first intermediate in the aqueous cleavage of the Si-N bond of Si(NH2)3-NHSiH3 (a cluster model of silicon nitride) by HF with H3PO4, 3 further explicit waters, etchant at 1 mol/L, its parts already together, associative path; at this point: adduct / ωB97M-V/SMD//B3LYP-D4 / Si–N(leaving group) Wiberg bond index 0.82 / net atomic charge of the silicon centre from intrinsic atomic orbitals 1.80 e / IAO charge on the leaving N -1.17 e / WBI(Si–F, new bond) 0.49
polar tetragonal (P4mm) PbTiO3(001) slab between the (001) faces of two short-circuited platinum electrodes, 21 cation planes thick, ending in PbO, fcc Pt strained to fit the film, abrupt single-domain model, at the interface that the polarization points away from / r2SCAN+rVV10 (remark: not checked against measurements) / number of contacts per unit area between film O and electrode Pt atoms 6.6 per nm² / min. contact length (film O to electrode Pt) 1.98 Å / ⟨d⟩ of O(film)–Pt(electrode) contacts 1.98 Å / number of contacts per unit area between film Pb and electrode Pt atoms 6.6 per nm² / min. contact length (film Pb to electrode Pt) 2.75 Å / ⟨d⟩ of Pb(film)–Pt(electrode) contacts 2.75 Å
gas-phase dissociation SeH(NEtMe) → Se(NEtMe) + H / CCSD(T)//ωB97X-D3(BJ) (remark: not checked against measurements) / BDE at 0 K 2.76 eV
aqueous Si-Cl bond hydrolysis in the halogen-etched Si model cluster Si(SiH3)3-Cl, associative mechanism, in pure water, 3 extra water molecules treated explicitly / ωB97M-V/SMD//B3LYP-D4 (remark: this method missed its lab check; the change with temperature is unreliable) / ΔG‡ at 80 °C (maximum rise in G from the reactants or any prior minimum) 33.7 kJ/mol / common logarithm of the transition-state theory (TST) rate per bond per second in pure water at 80 °C 7.9 / ΔG‡ at 160 °C (maximum rise in G from the reactants or any prior minimum) 46.5 kJ/mol / common logarithm of the transition-state theory (TST) rate per bond per second in pure water at 160 °C 7.3
P42/nmc tetragonal ZrO2, Sc on 6.25% of cation sites, compensating O vacancies on 1.56% of O sites, epitaxial constraint: polar phase (001), biaxial strain -2%, orientation of lowest energy for this phase, 1 SQS, Zr30Sc2O63 / r2SCAN (remark: the same calculation in r2SCAN+rVV10 missed its lab check) / relative energy with respect to the ferroelectric Pca2_1 film 6.3 meV per formula unit
Pt(MeCp)Me3 adsorbed on Si0.5Ge0.5(100), with OH on each dimer's Si and H on its Ge, on alternate sides of the row, adsorbed as the whole molecule, 0.82 per square nanometre / r2SCAN+rVV10 (remark: one random arrangement of the alloy) / net Bader charge of the adsorbate 0.02 e / ΔE_vac on adsorption -0.34 eV
electron-induced heterolytic cleavage RuHCl3 → RuCl3⁺ + H⁻ in the gas phase / PBE0-D3(BJ)//ωB97X-D3(BJ) (remark: not checked against measurements; a ground state's spin is unsure) / thermochemical onset at 0 K 11.12 eV
(111)-cut slab of cubic HfO2 (P-43m) with 5 cationic layers and vacuum on both sides, at -1.5% biaxial strain, bare, held to its symmetry / r2SCAN on r2SCAN+rVV10 geometries (remark: not checked against measurements; keeps its phase only while its symmetry is held) / γ_surf (mean of both faces, relative to the equally strained crystal) 1.10 J/m² / energy difference ΔE relative to the undeformed monoclinic (P21/c) bulk crystal 487.8 meV per cation / vacuum-level shift on going from the negatively to the positively polarised face -0.08 eV
the reaction NH2* + O* → NH* + OH* on Ru/Si-terminated CsCl-type RuSi(110) / harmonic transition-state theory on RPBE//rev-vdW-DF2 / log10 k_b (s⁻¹ per site, unit coverages) at 300 °C 5.7
decomposition of adsorbed Ru(tmm)(CO) to adsorbed Ru(CO) and adsorbed trimethylenemethane on Ru(10-15), tmm: trimethylenemethane / optB88-vdW//rev-vdW-DF2 (remark: the same calculation in rev-vdW-DF2 missed its lab check) / forward activation barrier from the adsorbed reactant 0.78 eV
O-deficient orthorhombic Pca2_1 Hf0.25Zr0.75O2 with uncompensated vacancies on 1.56% of the O sites, stress-free, single Zr24Hf8O63 special quasirandom structure, collective polarization reversal through the Pbcm intermediate with oxygen crossing the cation planes / r2SCAN+rVV10 / V/N_cation at the transition state 32.65 Å3 / theoretical band gap E_g (at the transition state) 2.03 eV
dimerized Si(100) (2×1) fully covered by OH/H pairs, one per dimer, with the OH groups in line along one side of the row, C atom (in C6H10; bonded to 2 H and 2 C; one of 2 alike) of reacted 3-hexyne (inserted into a surface Si-Si bond), coverage 0.85 × 10¹⁴ cm⁻² / r2SCAN on r2SCAN+rVV10 geometries (remark: other products may be lower) / ground-state q_Bader(C) 0.02 e / C Bader charge (core-hole state, incl. hole charge) -1.07 e / ΔN_Bader of the adsorbate (core-hole state minus ground state, overestimates charge transfer) 0.26 / full span of initial-state C 1s XPS shifts within the set of like atoms (highest − lowest) 0.05 eV
Mo(N(CH3)2)4 adsorbed on Si-terminated tetragonal MoSi2(112) / r2SCAN+rVV10//rev-vdW-DF2 (remark: the same calculation in rev-vdW-DF2 missed its lab check; some starts fell apart, so it may be short-lived) / binding energy to the surface (negative if bound) -1.90 eV / formation energy taking Mo(s), CH4(g), NH3(g) and H2(g) as the reference states 8.34 eV
combined attack of HF and H3O⁺ on a Si(NH2)3-N(CH3)SiH3 cluster representing SiCN with Si–N bond rupture in aqueous medium, reactants plus 3 explicit H2O, preformed etchant complex conc. 1 M, associative mechanism / r2SCAN-D4/SMD//B3LYP-D4 (remark: this method missed its lab check; the change with temperature is unreliable; probably overstates the barrier, as another protonated group would leave first; a lower path may exist; ωB97M-V's Si-N barriers are far below those from measured etch rates) / common logarithm of the transition-state theory (TST) rate per bond per second with 1 molar pre-associated etchant at 80 °C 6.6
Si–N scission by OH⁻(aq) at SiF2-NH in cyclo-SiF2NH(SiH2NH)2 (Si3N4 cluster model), with 3 extra explicit water molecules and 1 M etchant, via an associative route / ωB97M-V/C-PCM//B3LYP-D4 (remark: this method missed its lab check; ωB97M-V's Si-N barriers are far below those from measured etch rates) / ΔG‡ at 25 °C (maximum rise in G from the reactants or any prior minimum) 50.6 kJ/mol / base-10 logarithm of the per-bond Eyring rate in s⁻¹ at 25 °C and an etchant concentration of 1 mol L⁻¹ 3.9
amorphous In-Ga-Zn oxide (In:Ga:Zn = 3:1:2), Ga atom (bonded to 4 O at 1.82 to 1.90 Å), defect-free, quenched sample 3 / r2SCAN (remark: such values missed their lab check; a learned potential made the glass) / quadrupole interaction constant C_Q of the ⁷¹Ga nucleus -9.2 MHz / EFG tensor asymmetry 0.76